1. Pb<sub>3</sub>STe<sub>2</sub> (10-10) (No. 164), d<sub>slab</sub> = 7.8 Å: PBE nearest-neighbor distance averaged over all atoms 2.949 Å, vertical distance between the film's topmost and bottommost nuclei 7.058 Å, minimum interatomic distance 2.756 Å
2. TiSi2, (001) film, about 11 Å thick, with Ni for the outermost Ti: PBEsol nearest-neighbor distance averaged over all atoms 2.406 Å, thickness t measured between outermost atomic centres 8.625 Å, distance from a substituted site to the nearest host atom in the film 2.253 Å